DFT results

compound, space group, system, method, remark, rigid ΔW_sep per Cd atom (doped minus pure crystal) [eV], maximum traction under rigid separation (estimated at the r2SCAN peak-traction opening) [GPa], "relative change in peak traction compared with the pure crystal, estimated at the r2SCAN peak opening [%]"
molybdenum, "Im-3m, #229", "brittle cleavage along a (100) sheet of Cd solutes occupying Mo lattice sites, Γ_Cd = 2.52 nm⁻² (1 per 4 primitive 2D cells), cell charge q = 0, cleaved between atomic planes spaced by 1.58 Å", PBEsol on rescaled r²SCAN geometries, not checked against measurements; may be of another magnetic state, -2.81, 36.6, -13.2